ZrHfSe₂Te₂ [P2/m, monoclinic], -1.5% [100] uniaxial strain by r2SCAN+rVV10 => d_max from Zr to its first coordination shell 2.894 angstrom, mean transverse normal strain 0.181 %
polar orthorhombic zirconium dioxide by HSE06 hybrid DFT => d_max from Zr to its first coordination shell 2.268 angstrom